Simulation summary

| crystal | case | method | remark | result |
|---|---|---|---|---|
| polar orthorhombic Hf0.5Zr0.5O2 (space group 29) with cation-site Y at 12.5% and compensating O vacancies on 3.12% of the O sublattice | (001) film, equibiaxial strain -2%, one SQS realization, cell contents Hf14Zr14Y4O62 | r²SCAN+rVV10 | - | cell volume per cation 33.31 Å³; average anion off-centring along the polar direction, relative to the fluorite sites 0.238 angstrom; average biaxial film stress σ_f (compressive negative) -9.2 GPa |
| wz-GaN:Mg,Nb with 33.3% Mg and 16.7% Nb as percentages of all cation sites | cell relaxed to zero stress, single Ga24Mg16Nb8N48 SQS, all units switched together via the layered hexagonal phase | r²SCAN+rVV10 | - | transition-state cell volume normalised by the number of cation sites 23.12 Å³; lattice parameter ratio c/a of the transition-state structure 1.284; calculated bandgap energy (at the transition state) 1.50 eV |
| tetragonal (P42/nmc) ZrO2 with Gd on 12.5% of the cation sites and Ta on 12.5% of the cation sites | stress-free, one quasi-random Zr24Gd4Ta4O64 cell | r²SCAN+rVV10 | - | cell volume per cation 34.22 Å³ |
| wurtzite Al0.75Sc0.25N with Be on 12.5% of the cation sites and compensating vacancies on 4.17% of the N sites | stress-free, one quasi-random Al30Sc12Be6N46 cell | r²SCAN+rVV10 | - | cell volume per cation 22.05 Å³; ratio of lattice constants c/a 1.549; average internal parameter u 0.3924 |
| non-polar orthorhombic (Pbcn) HfO2 with Bi on 6.25% of the cation sites and compensating vacancies on 1.56% of the O sites | stress-free, one quasi-random Hf30Bi2O63 cell | r²SCAN+rVV10 | - | cell volume per cation 36.32 Å³ |
| polar orthorhombic (Pca21) Hf0.5Zr0.5O2 with Er on 6.25% of the cation sites and compensating vacancies on 1.56% of the O sites | stress-free, one quasi-random Hf15Zr15Er2O63 cell, lowest unconstrained path found for polarization reversal in 32 formula units | r²SCAN+rVV10 | 4f levels left out | transition-state cell volume normalised by the number of cation sites 33.78 Å³; calculated bandgap energy (at the transition state) 4.23 eV |
| polar orthorhombic Hf0.5Zr0.5O2 (space group 29) with cation-site Ga at 6.25% and compensating O vacancies on 1.56% of the O sublattice | (111) film, equibiaxial strain +1%, one SQS realization, cell contents Hf15Zr15Ga2O63 | r²SCAN+rVV10 | - | cell volume per cation 33.67 Å³; average anion off-centring along the polar direction, relative to the fluorite sites 0.242 angstrom; average biaxial film stress σ_f (compressive negative) 2.8 GPa |
| wurtzite GaN with Sc on 41.7% of the cation sites, with the dopants filling whole columns along c | stress-free, Ga28Sc20N48 cell, lowest unconstrained path found for polarization reversal in 48 formula units | r²SCAN+rVV10 | - | transition-state cell volume normalised by the number of cation sites 25.06 Å³; lattice parameter ratio c/a of the transition-state structure 1.506; calculated bandgap energy (at the transition state) 2.66 eV |
| Hf0.5Zr0.5O2 with the monoclinic P21/c structure, Y acceptors on 6.25% of the cation sublattice, O-site vacancies (1.56%) providing charge compensation | on a (111) polar-phase template at +1% epitaxial strain, in its own energetically favored orientation, one Hf15Zr15Y2O63 quasirandom configuration | r²SCAN+rVV10 | the monoclinic phase is strongly distorted | cell volume per cation 35.77 Å³; average biaxial film stress σ_f (compressive negative) 5.8 GPa |
| tetragonal (P42/nmc) HfO2 with Ti on 12.5% of the cation sites | clamped to the polar phase's (001) plane at +2% biaxial strain, in its own lowest orientation, one quasi-random Hf28Ti4O64 cell | r²SCAN+rVV10 | the tetragonal cell is distorted, and is tetragonal only on average | cell volume per cation 33.65 Å³; average biaxial film stress σ_f (compressive negative) 3.1 GPa |
| polar orthorhombic HfO2 (space group 29) with cation-site Al at 6.25% and compensating O vacancies on 1.56% of the O sublattice | cell relaxed to zero stress, single Hf30Al2O63 SQS, all units switched together via the tetragonal structure | r²SCAN+rVV10 | the tetragonal structure is distorted | transition-state cell volume normalised by the number of cation sites 33.11 Å³; calculated bandgap energy (at the transition state) 4.35 eV |
| polar orthorhombic (Pca21) HfO2 with Si on 6.25% of the cation sites | (001) film at -1% biaxial strain, one quasi-random Hf30Si2O64 cell, uniform polarization reversal with the polar and spacer layers swapping roles | r²SCAN+rVV10 | - | transition-state cell volume normalised by the number of cation sites 32.55 Å³; calculated bandgap energy (at the transition state) 5.13 eV |
| Sc,Nb:HfO2, orthorhombic Pbcn, 3.12% Sc + 3.12% Nb on cation sites | zero pressure, one Hf30ScNbO64 SQS | r²SCAN+rVV10 | - | cell volume per cation 36.33 Å³ |
| polar orthorhombic ZrO2 (space group 29) with cation-site Bi at 6.25% and compensating O vacancies on 1.56% of the O sublattice | zero stress, single Zr30Bi2O63 SQS, lowest-energy unconstrained switching path found, 32 f.u. reversed | r²SCAN+rVV10 | - | transition-state cell volume normalised by the number of cation sites 34.50 Å³; calculated bandgap energy (at the transition state) 3.28 eV |
| tetragonal (P42/nmc) ZrO2 with Al on 12.5% of the cation sites and compensating vacancies on 3.12% of the O sites, with the dopants filling adjacent cation planes in turn, normal to the polar phase's a axis | Zr28Al4O62 periodic cell, no epitaxial constraint, relaxed lattice | r²SCAN+rVV10 | - | cell volume per cation 33.09 Å³ |
| antipolar orthorhombic (Pbca) ZrO2 doped with 37.5 cat.% Sn | zero pressure, one Zr20Sn12O64 SQS | r²SCAN+rVV10 | - | cell volume per cation 33.28 Å³ |